First-principles data

Calculations on the dissociation of adsorbed CH3CH2I to adsorbed CH2CH2I and H on Rh(111) with 1.9 preadsorbed acetylacetonate ligands per nm² (1.57 nm² cell, acac: acetylacetonate) with r2SCAN+rVV10//rev-vdW-DF2 (remark: the same calculation in rev-vdW-DF2 missed its lab check on clean surfaces' barriers; an adsorbed state may be short-lived; the slab's lower magnetic state isn't used) yield a reverse activation barrier from the separately adsorbed products of 0.74 eV.